First-principles data

1. tetragonal ordered Ge0.25Si0.75 (P-4m2, No. 115), beryllium-on-silicon substitution (Be_Si), chemically ordered alloy, 2g lattice site, coordination shell of 2 Si and 2 Ge with mean radius 2.38 Å: DD-RSH-CAM distance from the Be atom to its nearest neighbour, Si (charge 0) 2.18 Å, displacement of the Be atom from the lattice site (charge 0) 0.10 Å, distance from the Be atom to its nearest neighbour, Si (charge -1) 2.20 Å, displacement of the Be atom from the lattice site (charge -1) 0.04 Å
2. cubic AlLi (Fd-3m, No. 227), randomly located aluminum vacancy defects (V_Al), c = 6.2/100 per lattice site, or 12% relative to Al sites only: PBEsol (remark: many defects may have changed form on relaxing) density 1.63 g/cm³, volume change from the perfect crystal with as many sites (uncertain by 0.5 points or more) -2.3 %
3. amorphous InGaZnO4 of low density (4.75 g/cm³), O atom (neighbours Ga at 1.88 Å (which has 4 O), Ga at 1.95 Å (4 O), Ga at 2.02 Å (4 O); 1.68 Å from the defect) at an O vacancy (charge +2; the missing O was bonded to 1 In and 2 Ga; nearest metals Ga at 1.9 Å, Ga at 2.0 Å, In at 2.4 Å, Ga at 3.3 Å and Ga at 3.5 Å): r2SCAN with half a core hole (remark: such values missed their lab check; a learned potential made the glass) shift of the onset of the O K-edge absorption (relative to the same atom without the defect) 0.22 eV, shift of the centroid of the O K-edge absorption (relative to the same atom without the defect) -0.12 eV
4. V_Al on the Al-terminated (111) surface of CsCl-type OsAl, most stable termination, unreconstructed: RPBE (remark: not checked against measurements; its lowest form is Os vacancy plus Os on Al's site; this ideal face wouldn't be stable in equilibrium; uses lower magnetic states in which it wasn't relaxed) effective formation energy (against the bulk, stoichiometric crystal at 300 °C) -0.01 eV
5. amorphous 1:3:6 indium-gallium-zinc oxide, Zn atom (bonded to 4 O; 3.58 Å from the defect) at interstitial H (charge -1; as H on metal; nearest metals Zn at 1.7 Å, In at 1.8 Å, In at 2.7 Å, Zn at 3.3 Å and In at 3.4 Å): r2SCAN (remark: not checked against measurements; a learned potential made the glass; usually not the lowest form at this charge; without the cell's charged background, about 0.2 eV higher per unit of positive charge; with the core hole its sign may differ) initial-state Zn 1s binding-energy shift (relative to its element's mean in the defect-free film) -0.36 eV, initial-state Zn 1s binding-energy shift (relative to the same atom without the defect) -0.05 eV
6. hydroxylated (-111) surface of monoclinic HfO2 with 2.3 terminal OH/nm² and 2.3 bridging OH/nm², band of the symmetric C-H stretch of CH3 bonded to O (3 modes per cell) at the reacting site after the step O-H* + Hf(OMe)4 → O-Hf(OMe)3* + MeOH, simulation cell of 1.3 nm²: PBEsol (remark: such values missed their lab check in r2SCAN+rVV10; the product may have lower forms) harmonic wavenumber (intensity-weighted mean) 2907 cm-1
7. InMe3 adsorbed on Si(110), with one H on each top Si atom, molecular adsorbate, areal density 0.80 nm⁻²: r2SCAN+rVV10 net Bader charge on the adsorbate -0.03 e, vacuum level shift on adsorption 0.15 eV
8. SiH4 adsorbed on Cl-precovered Rh(111) with 7.0 Cl atoms per nm², A = 1.01 nm²: rev-vdW-DF2 (remark: an adsorbed state may be short-lived; it may split as it lands) net Bader charge on the adsorbate 0.81 e, work function change on adsorption 0.30 eV, highest harmonic wavenumber of the adsorbate 2199 cm-1
9. unsupported 8-cation-layer Hf0.5Zr0.5O2 (110) slab cleaved from the monoclinic P21/c phase, Hf planes alternating with Zr planes, H2O coverage: 1 per 38 Å² cell on each face: LDA on r2SCAN+rVV10 geometries (remark: not checked against measurements; sensitive to the arrangement of H) magnitude of the difference between its faces' vacuum levels 0.08 eV
10. tetragonal Ir2BaB2 (I4/mmm, No. 139), r2SCAN lattice parameters and atomic positions: LAK product ρλ of resistivity and mean free path (constant mean free path, along a) 22.8 ×10⁻¹⁶ Ω m², product ρλ of resistivity and mean free path (constant mean free path, along c) 41.1 ×10⁻¹⁶ Ω m², product ρλ of resistivity and mean free path (constant mean free path, from the conductivity's mean over directions) 26.8 ×10⁻¹⁶ Ω m²
11. amorphous SiO2 with 4.1 OH per nm², surface O atom (bonded to H and Si, and to Mg of the adsorbate; 0.4 Å below the adsorbate-free surface's top heavy atom) beside the adsorbed product of the step O-H* + O-Mg(C5H5)* → (O)2Mg* + CpH (earlier: MgCp2 binds at O-H and loses Cp as CpH), coverage 0.69 per nm²: r2SCAN on r2SCAN+rVV10 geometries (remark: one small patch, and a learned potential made the glass; the surface is metastable, as it has a lower form; the product may have lower forms) Bader charge of O (ground state) -1.45 e, Bader charge of O (with the core hole, counting its charge) -0.90 e
12. amorphous form of AlOF, ligand transfer F* + AlCl(CH3)2 → CH3* + AlFCl(CH3), which hands CH3 to a top Al atom (originally bonded to 4 F and 2 O), cell area 1.39 nm²: r2SCAN+rVV10 (remark: one site of one small amorphous model; the starting site has a lower form) zero-point correction to the transition-state energy (relative to the separated reactants) 0.07 eV, zero-point correction to the reaction energy (from the separated reactants to the separated products) 0.04 eV
13. amorphous gallium zinc oxide (Ga:Zn = 2:1 in atomic ratio) with interstitial hydrogen, sample #1, 168 atoms: r2SCAN (remark: a learned potential made the glass; not checked against measurements; the RPA puts such levels lower in energy) transition level below conduction band (+1/-1, between each charge's most stable site, counting only the hydride at -1) -0.31 eV, transition level below conduction band (+1/-1, between each charge's most stable site) -0.31 eV
14. tetragonal (P42/nmc) ZrO2 co-doped with Al on 6.25% and Y on 6.25% of the cation sites, with compensating vacancies on 3.12% of the O sites, fully relaxed, single Zr28Al2Y2O62 SQS: r2SCAN+rVV10 mean Bader charge of Al 2.58 e, mean Bader charge of Zr 2.69 e, mean Bader charge of Y 2.27 e, mean Bader charge of O -1.37 e
15. amorphous 3:1:1 indium-gallium-zinc oxide, O atom (bonded to 2 In, 1 Ga and 1 Zn; 3.79 Å from the defect) at an O vacancy holding one H (charge +1; as H on metal; the missing O was bonded to 3 In; nearest metals In at 2.1 Å, In at 2.1 Å, In at 2.1 Å, Ga at 3.5 Å and In at 3.8 Å): r2SCAN (remark: such values missed their lab check; a learned potential made the glass) quadrupole coupling C_Q of ¹⁷O -2.43 MHz, field-gradient asymmetry η 0.55
16. amorphous In-Ga-Zn oxide (In:Ga:Zn = 1:1:2), O atom (neighbours Zn at 2.06 Å (which has 5 O), In at 2.11 Å (4 O), In at 2.14 Å (5 O), Ga at 2.20 Å (5 O); 2.65 Å from the defect) at an O vacancy (charge +1; the missing O was bonded to 1 In, 1 Ga and 2 Zn; nearest metals Zn at 1.8 Å, In at 2.0 Å, Zn at 2.3 Å, Ga at 2.5 Å and Zn at 3.2 Å): r2SCAN (remark: not checked against measurements; a learned potential made the glass; it may ionize in a larger cell; this form is never the stable one in HSE06) isotropic ¹⁷O hyperfine coupling -78.0 MHz, principal ¹⁷O hyperfine value (smallest in size) -65.0 MHz, principal ¹⁷O hyperfine value (middle in size) -65.0 MHz, principal ¹⁷O hyperfine value (largest in size) -104 MHz
17. CH3CHNCH3 surface species on ScSi(010) with Sc and Si in the topmost layer (axis lengths c < a < b): detailed balance with unit sticking on rev-vdW-DF2 (remark: this method missed its lab check on binding energies; the program warned about an electronic state) log10 of the desorption rate constant in s⁻¹ (200 °C) 0.9, log10 of the desorption rate constant in s⁻¹ (300 °C) 3.7, log10 of the desorption rate constant in s⁻¹ (400 °C) 5.7
18. wurtzite GaN with 8.33% La on the cation sublattice, (0001) film, ε_xx = ε_yy = +2%, single SQS cell (Ga44La4N48): LDA (remark: not checked against measurements) longitudinal sound speed along c at open circuit 7.26 km/s
19. SiO2 on Si(001) (model 2), O atom (bonded to 2 Si at 1.61 to 1.65 Å with an angle of 149°; 3.4 Å from the defect's centre; 0.6 Å into the amorphous SiO2 from the interface) at a Si dangling bond (backed by three Si, a centre of the Pb family) (charge -1; 0.9 Å into the Si from the interface) in a stack: PBEsol ΔSCF on HSE06 geometries (remark: atoms' shifts narrowly missed their lab check; one small model of the interface) core-level O 1s binding-energy shift (relative to the mean line inside the amorphous SiO2 without the defect) -1.60 eV, initial-state part of the O 1s shift (relative to the mean line inside the amorphous SiO2 without the defect) -0.48 eV, final-state (screening) part of the O 1s shift (relative to the mean line inside the amorphous SiO2 without the defect) -1.12 eV
20. Ru(0001), with a quarter layer of O in hcp hollows (2×2), reaction H2 → H* + H* (on the surface's metal atoms), 1.01 nm² cell: r2SCAN+rVV10 (remark: this method missed its lab check on barriers) activation barrier (from the adsorbed state) 0.09 eV, transition-state energy (relative to the separated reactants) -0.61 eV
21. β-Si3N4 (P6_3/m, No. 176), carbon-on-nitrogen substitution (C_N), at the N site with 3 Si neighbors (average distance 1.74 Å), spin moment 1 μB in the 0 charge state and 0 μB in the -1 charge state, with the 0 charge state in a metastable structure: r2SCAN (remark: such barriers missed their lab check, and real ones can be far lower) Marcus capture barrier (hole capture at charge -1) 0.16 eV
22. (22-1)/(001)[1-10] asymmetric tilt CSL boundary (Σ = 3) in B1-phase ZrN: r2SCAN (remark: not checked against measurements; a lower structure may exist) work of separation to the crystal's plain, relaxed faces 2.40 J/m²
23. wurtzite AlN co-doped with Be (4.17% of cation sites) and Sn (4.17% of cation sites), σ = 0, monodomain, single SQS configuration, Al44Be2Sn2N48: PBEsol (remark: not checked against measurements) elastic constant C11 367 GPa, elastic constant C12 132 GPa, elastic constant C13 105 GPa, elastic constant C33 347 GPa, elastic constant C44 107 GPa
24. CH3O adsorbed on the Mo (321) facet: rev-vdW-DF2 shortest bond from adsorbate O to surface Mo 2.08 Å, C-H bond length within the adsorbate 1.10 Å, C-O bond length within the adsorbate 1.44 Å
25. gas-phase DEA process e⁻ + Co(SiH3) → Co + SiH3⁻: B2GP-PLYP-D3(BJ)//ωB97X-D3(BJ) (remark: not checked against measurements) thermochemical threshold energy at 0 K 1.26 eV
26. Co–Se pair (neutral atoms, isolated), lowest-energy state found, classical scattering from the repulsive branch, as a function of c.m. collision energy: scalar-relativistic LDA (remark: not checked against measurements) momentum-transfer cross section (at 100 eV) 3.55 Å², momentum-transfer cross section (at 300 eV) 2.29 Å², momentum-transfer cross section (at 1000 eV) 1.25 Å², momentum-transfer cross section (at 3000 eV) 0.631 Å²
27. amorphous 4:2:3 indium-gallium-zinc oxide, In atom (bonded to 4 O at 2.03 to 2.12 Å), defect-free, melt-quenched sample 3: r2SCAN (remark: such values missed their lab check, which had only other elements; a learned potential made the glass) quadrupole coupling C_Q of ¹¹⁵In 335 MHz, field-gradient asymmetry η 0.35
28. interstitial H in a stack of amorphous HfO2 and amorphous SiO2 between TiN(001) electrodes with 1.7 more O per nm², 10.4 Å from the electrode's outer plane at interface 2 (with the amorphous SiO2) and 0.5 Å from the boundary between the oxides, in the amorphous SiO2, 8.6×10¹³ per cm²: HSE06 (remark: one site in one model; the charge is unsure) charge state at the electrode's Fermi level -1 e
29. the aqueous equilibrium [In(NO3)2(H2O)4]⁺ + NO3⁻ ⇌ [In(NO3)3(H2O)3] + H2O, ligand, in any protonation state: nitrate: ωB97M-V/SMD//B3LYP-D4 with 12 explicit outer waters (remark: this method missed its lab check; the method's mean absolute error on like measurements is 1.8 log units; a species may have a lower form) log10 of the binding constant at 25 °C -1.1, standard Gibbs energy of reaction at 25 °C 6.1 kJ/mol
30. interstitial hydrogen near the interfaces of a Hf0.5Zr0.5O2/SiO2 bilayer dielectric on Si(001), 2.8 Å into the amorphous SiO2 from interface 3, the second interface of SiO2 with Hf0.5Zr0.5O2, bonded to 1 O at charge +1, bonded to 1 Si at charge -1, Fermi level at the VBM of Si, against H2 molecules: HISS (remark: one site in one model; not checked against measurements) formation energy (charge +1) -0.30 eV
31. amorphous HfO2 capacitor with Ti3AlC(001) electrodes, model's 3 Al atoms bonded to seven Ti and one O in the electrode in a stack: PBEsol on r2SCAN geometries (remark: atoms' shifts narrowly missed their lab check; one small model of the interface; the stack's own moments are left out; the frozen core made Al's shifts 12% off in test molecules) mean initial-state Al 2p binding-energy shift (relative to the mean line inside the electrode) 0.49 eV, lowest initial-state Al 2p binding-energy shift (relative to the mean line inside the electrode) 0.36 eV, highest initial-state Al 2p binding-energy shift (relative to the mean line inside the electrode) 0.61 eV
32. gas-phase dissociative electron attachment e⁻ + BCl2(Me-amd) → BCl2⁻ + Me-amd, Me-amd: N,N'-dimethylacetamidinato: PBE0-D3(BJ)//ωB97X-D3(BJ) (remark: not checked against measurements) thermochemical threshold energy at 0 K 4.08 eV